Formula & Space group & Case & Theory & Remark & Result \\
\hline
reaction Ru(C2H5)Cp(CO)2* → Ru(C2H4)Cp(CO)2* + H* on Ru(10-11) & - & - & harmonic transition-state theory on RPBE//rev-vdW-DF2 & - & log₁₀ of the forward rate constant k$_{f}$ (s⁻¹) at 200 °C 5.3; log₁₀ of the forward rate constant k$_{f}$ (s⁻¹) at 300 °C 6.6; log₁₀ of the forward rate constant k$_{f}$ (s⁻¹) at 400 °C 7.5; base-10 logarithm of the reactive sticking coefficient at 300 °C -7.2 \\
bare TiN(100) vs. amorphous SiO$_{2}$ (4.1 OH nm⁻²) & - & initial uptake of W(CO)6 after the inhibitor butanethiol (100 Pa; a layer with a one-molecule gap in each cell wherever it stays), precursor partial pressure 10 Pa & transition-state theory on rev-vdW-DF2//r2SCAN+rVV10 (no better than guessing on published processes) & this method missed its lab check on sticking probabilities; first steps on ideal surfaces, not a film's selectivity; one patch of a glass that a learned potential made; the slab has a lower form; this approach missed its lab check on selectivity; uptake on TiN(100) may be too high & log10(rate on TiN(100) / rate on SiO$_{2}$) at 150 °C -24.2; log10(rate on TiN(100) / rate on SiO$_{2}$) at 250 °C -20.2 \\
Fe & Im-3m & cleavage through a sheet of Ni on Fe sites in the (110) plane, 4.55 Ni per nm² or 1 per 4 primitive cells of the plane, neutral cell, cut between atomic planes 1.97 Å apart & PBEsol & not checked against measurements & rigid ΔW$_{sep}$ per Ni atom (doped minus pure crystal) -0.55 eV; maximum traction under rigid separation 37.3 GPa; change in peak cohesive stress (σ$_{max}$ − σ$_{max}$,pure)/σ$_{max}$,pure -7.7 % \\
bare TiN(100) & - & reaction WF6 → WF5* + F* at a full inhibitor layer of aniline (bound by aniline → C6H6N* + ½ H2; 4.5 per nm²), less one molecule per cell,, 1.78 nm² cell, gas at 10 Pa & transition-state theory on optB88-vdW//r2SCAN+rVV10 & not checked against measurements; from a constrained structure, not a true saddle; the adsorbed precursor is ionized, so this holds only at about one per cell; the rate leaves out the wait in a deeper state, so may be far too fast; the top may be a constrained point on the way into the layer; with estimated vibrations & log₁₀ of the net reaction rate per surface site (s⁻¹) at 250 °C, side reactions ignored 4.0; log₁₀ of the net reaction rate per surface site (s⁻¹) at 400 °C, side reactions ignored 3.5; log₁₀ of the net reaction rate per surface site (s⁻¹) at 550 °C, side reactions ignored 3.1 \\
Si(100)-(2×1) with two H per dimer, one on each dimer atom & - & butanal adsorbed, cell footprint 1.18 nm² & optB88-vdW//r2SCAN+rVV10 & not checked against measurements & molecular adsorption energy (negative if bound) -0.46 eV \\
YCl$_{2}$ + Cl⁻ channel of DEA to gaseous YCl$_{3}$ & - & - & B2GP-PLYP-D3(BJ)//ωB97X-D3(BJ) & not checked against measurements & E$_{th}$ (thermochemical, 0 K) 1.72 eV \\
the reaction Co(CH3N(CH3)CH2CHN(CH3)CH3)Cl2* → CoCl2* + CH3N(CH3)CH2CHN(CH3)CH3* on Co(0001) & - & - & harmonic transition-state theory on rev-vdW-DF2 & this method missed its lab check on barriers; a reactant or product has no intact minimum & log10 of the reverse reaction rate per site in s⁻¹ at unit coverages and 300 °C 4.9 \\
vacuum-separated Hf$_{0.5}$Zr$_{0.5}$O$_{2}$ ($\bar{1}$01) slab containing 8 cation layers and constructed from the monoclinic structure (space group P21/c) & - & alternating Hf and Zr planes, 1 O per surface per 35 Å² cell replaced by 2 F each & r2SCAN+rVV10 & not checked against measurements; the k-mesh can miss a band edge & electron affinity from the bulk CBM, averaged over both surfaces 4.39 eV \\
an interstitial N2 molecule in amorphous In-Ga-Zn oxide (In:Ga:Zn = 5:1:6) & - & at a site beside a void where it rests at charge 0 as an N2 molecule, with N bonded to no metal, and N bonded to Zn at 2.46 Å, Fermi level at the conduction band minimum, against N2 gas & HISS & a learned potential made the glass; not checked against measurements; without dispersion; one site in one model; includes a lasting rearrangement of the glass & charged-state formation energy (q = 0) 1.28 eV \\
Br loss from adsorbed Mo(NH$_{2}$)Br$_{3}$ to give Mo(NH$_{2}$)Br$_{2}$* and Br* on β-Mo$_{2}$N(001) with Mo/N termination & - & - & RPBE//rev-vdW-DF2 & - & E$_{a}$ from the adsorbed reactant 0.49 eV \\
amorphous Ga$_{2}$O$_{3}$ & - & O atom (bonded to 3 Ga at 1.83 to 1.85 Å), melt-quench model no. 3, without defects & HSE06 on r2SCAN geometries & such values missed their lab check; a learned potential made the glass & ¹⁷O quadrupolar coupling constant C_Q 5.45 MHz \\
gas-phase electron-impact dissociative ionization e + GeO(OH)$_{2}$ → Ge(OH)$_{2}$⁺ + O + 2e & - & - & ωB97M-V//ωB97X-D3(BJ) & not checked against measurements & E$_{th}$ (thermochemical, 0 K) 13.04 eV \\
amorphous Ga-Zn oxide (Ga:Zn = 1:2) & - & O atom (neighbours Zn at 1.86 Å (which has 3 O), Ga at 1.87 Å (4 O), Ga at 1.97 Å (4 O); 2.21 Å from the defect) at an O vacancy (charge +2; the missing O was bonded to 1 Ga and 3 Zn; nearest metals Ga at 2.1 Å, Zn at 2.2 Å, Zn at 2.4 Å, Zn at 3.1 Å and Zn at 3.1 Å) & HSE06 ΔSCF on r2SCAN geometries & not checked against measurements; a learned potential made the glass; without the cell's charged background, about 0.2 eV higher per unit of positive charge & O 1s binding energy relative to the average for oxygen in the defect-free film 0.67 eV \\
interstitial molecular O$_{2}$ in amorphous In-Ga-Zn-O with In:Ga:Zn of 2:3:1 & - & vs. gas-phase O$_{2}$, Fermi level set to the CB edge, site by a void, relaxed structure for q = 0: triplet O$_{2}$, zero metal coordination on each O & HSE06 (relaxed in HSE06) & a learned potential made the glass; not checked against measurements, and a related check on crystals missed; without dispersion; one site in one model & charged-state formation energy (q = 0) 1.17 eV; charged-state formation energy (q = -2) -0.20 eV \\
hydroxylated monoclinic ZrO2(-111), with 4.5 bridging OH per nm² & - & C atom (in C6H17N2OZr; bonded to 3 H and N; one of 2 alike) of the adsorbed product of the step O-Zr(NEtMe)3* + H2O → O-Zr(NEtMe)2(OH)* + HNEtMe (earlier: Zr(NEtMe)4 binds at O-H and loses NEtMe as HNEtMe), coverage 0.75 per nm² & r2SCAN ΔSCF on r2SCAN+rVV10 geometries & its lab check passed, but had no case like this; the product may have lower forms & E$_{B}$(C 1s) (adsorbate-free surface E$_{vac}$ = 0, calibrated to one experimental line) 290.16 eV \\
Pca2₁ ZrO$_{2}$ with 6.25% Sc on cation sites, compensated by vacancies on 1.56% of O sites & - & (111) film, -2% biaxial strain, Zr$_{30}$Sc$_{2}$O$_{63}$ SQS cell, homogeneous polarization switching with polar and spacer layers interchanged & HSE06 on r2SCAN+rVV10 geometries & not checked against measurements & polarization reversal barrier 34.1 meV per formula unit \\
nucleophilic cleavage by F⁻ of the Si–N bond in the Si(NH$_{2}$)(OH)$_{2}$-NHSiH$_{3}$ cluster model of Si3N4 in aqueous media & - & 3 extra explicit H2O, [etchant] = 1 M, associative alternative to the lowest pathway found & PBE0-D3(BJ)/SMD//B3LYP-D4 & this method missed its lab check; ωB97M-V's Si-N barriers are far below those from measured etch rates & largest free energy barrier at 25 °C measured from the reactants or any preceding minimum 70.6 kJ/mol \\
gas-phase electron-impact dissociative ionization e + SiHF$_{2}$Br → SiHFBr⁺ + F + 2e & - & - & r2SCAN-D4//ωB97X-D3(BJ) & not checked against measurements & E$_{th}$ (thermochemical, 0 K) 14.65 eV \\
gas-phase dipolar dissociation e⁻ + HfCl$_{4}$(NH$_{3}$) → HfCl$_{4}$⁻ + NH$_{3}$⁺ + e⁻ & - & - & CCSD(T)//ωB97X-D3(BJ) & not checked against measurements & E$_{th}$ (thermochemical, 0 K) 9.97 eV \\
gas-phase reaction AlH3(NEtMe2) + NH3 → AlH2(NH2)(NEtMe2) + H2 & - & - & ωB97M(2)//PBE0-D3(BJ) & not checked against measurements; the barrier from the reactants' complex may be much higher & enthalpy of activation at 298 K (one step, relative to separated reactants) 79.3 kJ/mol \\
wurtzite GaN & P63mc & interstitial Ga, charge +2, spin 1/2, about C3v symmetry, nucleus: N with 4 Ga at 1.93 to 1.95 Å, 5.85 Å from the atom with the most spin, mean of 3 alike & r2SCAN on HSE06 geometries & - & net spin within the atom's Voronoi cell 0.009 electrons \\
SiH$_{4}$ adsorbed on the clean Ni(111) surface & - & coverage 1.20 per nm², reacted: split into SiH3 (on Ni) and H (on Ni), 1 Si-H bond opened & rev-vdW-DF2 & - & length of the shortest adsorbate-to-surface Si-Ni bond 2.19 Å \\
Si-Si cleavage reaction between F⁻(aq) and the Si(OH)$_{3}$-SiH$_{3}$ cluster model of silicon & - & no further explicit waters, etchant at 1 mol/L, associative path & B3LYP-D4/C-PCM & this method missed its lab check; with so few waters the separated reactants lie too high, so the etchant seems too reactive & Gibbs free energy at 25 °C of the upper point relative to the lower point (points taken from the ωB97M-V barrier) 30.5 kJ/mol \\
H interstitial in amorphous In-Ga-Zn-O (In:Ga:Zn = 1:1:2) & - & averaged across samples & HSE06 & a learned potential made the glass; not checked against measurements; the RPA puts such levels lower in energy & (+1/-1) transition level below the conduction band minimum (most stable site for each charge state, hydride only for charge -1) -0.80 eV \\